Simulation summary

r²SCAN gives NaHg2O2I (P6222) a static dielectric constant of 9.6.
r²SCAN gives TaBO4 (I41/amd) a static dielectric constant of 14.3.
r2SCAN and HSE06 gives double perovskite IrCaSr₂O₆ a static dielectric constant of 16.3.
r²SCAN predicts that orthorhombic CaB₂S₄ (Cccm) has a static dielectric constant of 8.7.
r2SCAN and r2SCAN+rVV10 predicts that hexagonal K₃As (P6₃/mmc) has a static dielectric constant of 11.8.
r2SCAN and r2SCAN+rVV10 predicts that monoclinic BiLaSe₃ (P2₁/m) has a static dielectric constant of 38.4.
r²SCAN gives cubic RuFeHfSi (F-43m) a static dielectric constant of 49.0.
r²SCAN gives α-quartz SiO2 (P3221) a static dielectric constant of 4.5. Experimentally, it has a static permittivity of 4.52 (quartz).
r2SCAN and r2SCAN+rVV10 predicts that tetragonal Al₂SbAs (P-4m2) has a static dielectric constant of 11.1.
r2SCAN+U and HSE06 gives monoclinic VGaF₄ (C2/c) a static dielectric constant of 20.6.
r²SCAN predicts that trigonal TlAs₂O₆ (P-31m) has a static dielectric constant of 13.3.
r²SCAN gives alpha-CaAlF5 (C2/c) a static dielectric constant of 5.7.